Zr-Co-Ga compound Zr2CoGa3 (P6_3/mmc, #194) by DFT-PBEsol → elastic stiffness constant C33 272.9 GPa, elastic stiffness constant C44 94.69 GPa, Poisson's ratio (Voigt–Reuss–Hill average) 0.253, polycrystalline longitudinal sound velocity 5.682 km s⁻¹, polycrystalline transverse sound velocity 3.268 km s⁻¹, θD from elastic constants 432.3 K
La-Ni-Zn compound LaNi4Zn2 (I4/mmm, #139) by DFT-PBEsol → elastic stiffness constant C33 193.7 GPa, elastic stiffness constant C44 46.04 GPa, Poisson's ratio (Voigt–Reuss–Hill average) 0.345, polycrystalline longitudinal sound velocity 4.702 km s⁻¹, polycrystalline transverse sound velocity 2.287 km s⁻¹, θD from elastic constants 318.5 K
La4YIn5 (P4/mmm) by DFT-PBEsol → elastic stiffness constant C33 64.14 GPa, elastic stiffness constant C44 41.11 GPa, Poisson's ratio (Voigt–Reuss–Hill average) 0.333, polycrystalline longitudinal sound velocity 3.449 km s⁻¹, polycrystalline transverse sound velocity 1.727 km s⁻¹, θD from elastic constants 188.4 K
AsSCl (P3m1, #156) by r²SCAN+D3(BJ) → elastic stiffness constant C33 32.83 GPa, elastic stiffness constant C44 9.46 GPa, Poisson's ratio (Voigt–Reuss–Hill average) 0.280